First-principles data

With rev-vdW-DF2 on r²SCAN+rVV10 geometries, we obtain for the reaction Si-O + CH3OH → Si-OCH3 + H-O of one molecule with one Si-O bond in vitreous HfSiO$_{4}$ (arithmetic mean across 3 typical bonds) (remark: barely checked against measurements; a learned potential made the glass; probably about 0.2 eV too low, to judge by coupled cluster on molecules; the search is unsure in glasses with a metal; at some sites the attacked bond doesn't fully break; at some sites a higher saddle may lie on the way) a transition state energy E$_{TS}$ (referenced to the free gas and pristine glass) of 1.95 eV.
With r²SCAN+rVV10, we obtain for ZrO$_{2}$ with the monoclinic P21/c structure and dual cation substitution by Ga (9.38%) and V (9.38%) (fully relaxed, single Zr$_{26}$Ga$_{3}$V$_{3}$O$_{64}$ SQS) a ⟨Z*⟩ of Ga of 3.48 e, a ⟨Z*⟩ of Zr of 5.37 e, a ⟨Z*⟩ of V of 5.44 e and a ⟨Z*⟩ of O of -2.60 e.
Calculations on a Ti–Be defect pair (Ti$_\text{Ga}$–Be$_\text{Ga}$) in beta-Ga$_{2}$O$_{3}$ (charge +1, spin 1/2, on the Ga site with 4 O at a mean 1.84 Å and the Ga site with 6 O at a mean 2.00 Å, about Cs symmetry, nucleus: Ga with 4 O at 1.83 to 1.88 Å, 3.35 Å from the atom with the most spin, mean of 2 alike) with r²SCAN on HSE06 geometries (remark: the isotropic part lacks core polarization; in a test radical the isotropic part was over 25% off the all-electron value) yield a Fermi contact term for ⁶⁹Ga of -7.44 MHz and a b(⁶⁹Ga) (axial hf term, A∥ = a + 2b) of 0.38 MHz.
Calculations on the rupture of the Si–Si bond in Si(SiH$_{3}$)$_{2}$F-SiH$_{3}$ (a cluster representing silicon) on acid hydrolysis with H$_{3}$O⁺ in aqueous medium (1 M etchant, 3 more waters treated explicitly, associative channel) with r²SCAN-D4/SMD//B3LYP-D4 (remark: this method missed its lab check; a structure keeps a stray imaginary mode; probably too high, as the hydronium must stay beside the bond) yield a free energy of the adduct intermediate relative to the isolated reactants at 25 °C of 98.0 kJ/mol.
Calculations on an additional rhodium atom in the amorphous GeSe matrix (q = 0, mean over supercells) with HSE06 on r²SCAN geometries (remark: not checked against measurements; a learned potential made the glass; charge or spin leaves the guest in some cells; an electronic state is unsure) yield a migration barrier over 10 Å from the lowest-energy site of 2.07 eV.
With r2SCAN meta-GGA, we obtain for Y in solid solution in PtAl$_{2}$ (Fm$\bar{3}$m) (chemical-potential range limited by precipitation of the pure elements or by vacancies forming spontaneously, without other compounds as competing phases) (remark: this method missed its lab check; may not be converged with the cell's size; this route is in doubt) an equilibrium activation energy for diffusion by the Al vacancy mechanism, relative to its most stable site (Pt-rich limit) of 1.42 eV and an equilibrium activation energy Q for diffusion via Al vacancies in the Al-rich limit, measured from its lowest-energy site of 2.87 eV.
Calculations on SiH$_{4}$* on TaSi$_{2}$(10$\bar{1}$2) (Si-terminated) with 7.9 Br per nm² pre-adsorbed (simulation cell of 1.53 nm² in the surface plane) with rev-vdW-DF2 (remark: this method missed its lab check on clean surfaces; the surface itself rearranges; it may split as it lands; an adsorbed state may be short-lived; the layer has a lower arrangement that the search missed; may include a further rebuilding of the surface; the clean surface was searched harder than the layer; it binds differently on the clean surface) yield a ΔΔE_ads vs. clean surface (positive = weaker binding) of 0.61 eV.
Calculations on CuI (F$\bar{4}$3m) (under uniaxial tension along [110], all other stress components relaxed) with DFT (PBEsol) (remark: the same calculation in r2SCAN missed its lab check; in r2SCAN an instability sets in before the peak) yield a theoretical tensile strength, taken at the first true-stress peak of 5.64 GPa.
With r²SCAN ΔSCF on r²SCAN+rVV10 geometries, we obtain for a surface O atom (bonded to H and 2 Zn; accepting an H bond from O; 0.1 Å above the adsorbate-free surface's top heavy atom) beside reacted iPrOH (split into C3H7O (on Zn) and H (on O)) on hydroxylated wurtzite ZnO(0001) (5.6 bridging OH/nm²) (coverage 0.92 × 10¹⁴ cm⁻²) (remark: the slab has an unscreened polarization field; other products may be lower) an O 1s core-level shift from the substrate line (final-state part only) of 1.04 eV.
With r²SCAN+rVV10, we obtain for the reaction H2S(g) → SH* + H* (dissociative adsorption; SH goes to the Ga atom and H to the As atom) at the two atoms of one dimer (bare Ga and bare As) on GaAs (001) (clean, c(4x4) alpha phase) (dimer located midway along its block, lateral cell area 1.28 nm²) a bond distance of the new S-Ga bond in the product state of 2.22 Å and a bond distance of the new H-As bond in the product state of 1.51 Å.
With r²SCAN+rVV10//rev-vdW-DF2, we obtain for Ru(CO)4 adsorbed on Ru/Si-terminated CsCl-type RuSi(110) precovered with 6.2 CH3 per nm² (simulation cell of 0.97 nm² in the surface plane) (remark: the same calculation in rev-vdW-DF2 missed its lab check on clean surfaces; the surface itself rearranges; an adsorbed state may be short-lived) an adsorbate binding energy (negative = attractive) of -3.13 eV.
With r²SCAN ΔSCF on r²SCAN+rVV10 geometries, we obtain for an O atom (in ClMoO2; bonded to Mo) of reacted MoO2Cl2 (split into ClMoO2 (on O and Y) and Cl (on Y)) on bixbyite Y$_{2}$O$_{3}$(111) fluorinated to 3.1 bridge-bonded F atoms nm⁻² (coverage 0.52 × 10¹⁴ cm⁻²) (remark: not checked against measurements; other products may be lower; less sure, as electrons probably drifted into a level that the hole pulls down) an O 1s binding energy minus that of O bonded to Mo in gaseous MoO$_{2}$Cl$_{2}$ of -2.11 eV and a final-state term of ΔBE(O 1s) vs. gas-phase MoO$_{2}$Cl$_{2}$ (reference O bonded to Mo) of -1.22 eV.
With DD-r²SCAN + one-dimensional multiphonon theory with HSE06 coupling, we obtain for a Si–Al defect pair (Si$_\text{N}$–Al$_\text{Si}$) in β-Si$_{3}$N$_{4}$ (3-fold Si-coordinated N site, mean distance 1.73 Å, total magnetic moment 0 μB for q = 0 and 1 μB for q = -1, metastable configuration for q = -1) (remark: one charge is never the lowest (negative U); the pair isn't bound at some charges; such values missed their lab check badly, and real capture can be far faster) a direct multiphonon electron capture cross-section at 300 K, charge state 0 of 1.5e-15 cm².
Calculations on an O vacancy near the interface of SiO2 on the polar faces of GaN (6.1 Å into the amorphous SiO2 from interface 1, the Ga face, (0001), of GaN against SiO2, total charge 0, reaction: Si-Si + a free H atom → Si• + H-Si, or a bridge of H) with r2SCAN meta-GGA (remark: one path at one site in one model; not checked against measurements) yield a relative energy of the final state, neutral site plus free H atom as reference of -2.06 eV.
With DD-PBE0, we obtain for a single Cl-for-O substitution in an amorphous oxide with cation composition In:Ga:Zn = 1:4:1 (avg. over sites) (remark: a learned potential made the glass; not checked against measurements; a lower hop is often missed; one hop doesn't show how mobile it is) a minimum E$_{a}$ for a single Cl hop (q = +1) of 1.80 eV.
With r²SCAN molecular dynamics, we obtain for the recoil ejection of H from the surface of hydroxylated alpha-Al$_{2}$O$_{3}$(0001) (15.3 bridging OH/nm²) (PKA: outermost H with 1 H–O bond to the surface, E$_{PKA}$ = 5.321 eV, direction: outward normal, cell: 1.37 nm², temperature: 0 K, one trajectory) a force pulling the H atom back toward the surface at 1.87 fs of 5.86 eV/Å, a force pulling the H atom back toward the surface at 4.96 fs of 1.90 eV/Å, a force pulling the H atom back toward the surface at 10.49 fs of 0.31 eV/Å, a force pulling the H atom back toward the surface at 17.9 fs of 0.07 eV/Å and a force pulling the H atom back toward the surface at 26.05 fs of 0.03 eV/Å.
Calculations on the etch step (*Ge)2(*SiH)Ge• + IF5(g) → (*Ge)2(*SiH)GeF + IF4(g) (the dangling bond taking F from IF5) on Si$_{0.5}$Ge$_{0.5}$(100)-(2×1):H (one H per dimer atom) (periodic slab with a lateral area of 1.22 nm²) with RPBE//r²SCAN+rVV10 (remark: r2SCAN+rVV10 missed its lab check on barriers; a barrierless path may exist; one random arrangement of the alloy; semilocal DFT tends to lower or remove radicals' barriers) yield an activation barrier relative to the adsorbed reactants of -0.11 eV and a saddle-point energy relative to the separated-reactant asymptote of 0.07 eV.
With PBE0-D3(BJ)/SMD//B3LYP-D4 with no outer waters, we obtain for the aqueous conversion of [Hf(C3H6NO3)(OH)3(H2O)] (distorted octahedral, singlet, ligand bound by 1 alcohol O and 1 carboxyl O, protonated at amine N) to [Hf(C3H6NO3)(OH)3(H2O)] (octahedral, singlet, ligand bound by 1 amine N and 1 carboxyl O, protonated at alcohol O) (ligand, in any protonation state: L-serinate) (remark: not checked against measurements) a Gibbs energy change under standard-state conditions at 25 °C of -16.8 kJ/mol.
With r2SCAN meta-GGA, we obtain for an O atom (bonded to 4 Ga; 2.84 Å from the defect) at an O vacancy with one H 3.5 Å away (charge -1; as H on metal; the missing O was bonded to 2 Ga and 1 Zn; the metals nearest to the vacant site are Ga at 1.3 Å, Ga at 1.8 Å, Zn at 2.1 Å, Ga at 3.2 Å and Ga at 3.5 Å) in amorphous gallium-zinc oxide (2:1 Ga:Zn) (remark: such values missed their lab check; a learned potential made the glass; metals trap two of the electrons) a ¹⁷O NMR quadrupolar coupling parameter C_Q of 3.48 MHz and a quadrupolar asymmetry of 0.41.
Calculations on an O atom (bonded to 4 In; 3.36 Å from the defect) at an O vacancy holding one H (charge -1; as H on metal; the missing O was bonded to 3 In; nearest metals In at 1.9 Å, In at 2.0 Å, In at 2.4 Å, In at 3.0 Å and Ga at 3.5 Å) in amorphous multicomponent oxide with In, Ga and Zn cations in a mole ratio of 3:2:1 with LAK on r²SCAN geometries (remark: such values missed their lab check; a learned potential made the glass; metals trap two of the electrons, and in HSE06 such forms are almost never as stable as charge +1) yield a ¹⁷O NMR quadrupolar coupling parameter C_Q of -2.07 MHz.
With r²SCAN+rVV10, we obtain for a Pca2_1 ZrO$_{2}$ (100) slab in vacuum (6 cation layers) (2 Lu_Zr (top cation layer) + 1 V_O per 1×2 cell, cell area 51 Å², clean slab, polar axis ∥ [001]) (remark: not checked against measurements; the doped film is only metastable; the k-mesh can miss a band edge; 4f levels left out) an ionization energy of the surface near the dopants of 7.04 eV, an ionization energy I of the face farther from the dopants of 7.58 eV, a depth of the conduction band minimum below the vacuum level of the face near the dopants of 3.05 eV, an electron affinity (EA) at the face farther from the dopants of 3.59 eV and a theoretical E$_{g}$ (counting any surface states) of 3.99 eV.
Calculations on a primary knock-on aluminum atom in AlSb (F$\bar{4}$3m) (144-atom simulation box at 0 K, one trajectory at recoil energy 11.9 eV, 4 bonded Sb neighbours, knock-on direction tilted approx. 3° from [110] and 38° from the direction towards one of them, Al atom 4.4 Å forward along the recoil axis and 0.2 Å off it) with r²SCAN molecular dynamics yield a kinetic energy of the primary knock-on atom at 36.68 fs of 6.57 eV, a kinetic energy of the primary knock-on atom at 54.65 fs of 3.97 eV, a kinetic energy of the primary knock-on atom at 82.2 fs of 3.01 eV, a kinetic energy of the primary knock-on atom at 123.82 fs of 0.39 eV, a kinetic energy of the primary knock-on atom at 182.05 fs of 0.19 eV and a kinetic energy of the primary knock-on atom at 269.7 fs of 0.30 eV.
Calculations on a C atom (in C6H18N3Si; bonded to 3 H and N; C-N 1.48 Å; one of 5 alike) of reacted SiH(NMe2)3 (split into C6H18N3Si (on Pt) and H (on Pt)) on uncovered (111) face of platinum (coverage 0.94 × 10¹⁴ cm⁻²) with PBEsol ΔSCF on r²SCAN+rVV10 geometries (remark: its lab check passed, but had no case like this; other products may be lower) yield a C 1s BE (vs. E$_{F}$, one-point calibration to experiment) of 285.30 eV.
Calculations on the reaction SiN(C(CH3)(NCH(CH3)2))(CH(CH3)2)* → iPr-amd* + Si* on Ni/Si-terminated NiSi(010) (axes b < a < c) (iPr-amd: N,N'-diisopropylacetamidinate) with harmonic transition-state theory on rev-vdW-DF2 (remark: this method missed its lab check on barriers; the surface itself rearranges) yield a log10 k$_{fwd}$ (s⁻¹) at 200 °C of 7.0, a log10 k$_{fwd}$ (s⁻¹) at 300 °C of 7.9, a log10 k$_{fwd}$ (s⁻¹) at 400 °C of 8.5 and a log10(k$_{rev}$/s⁻¹) at 300 °C, per site at unit coverages of 5.7.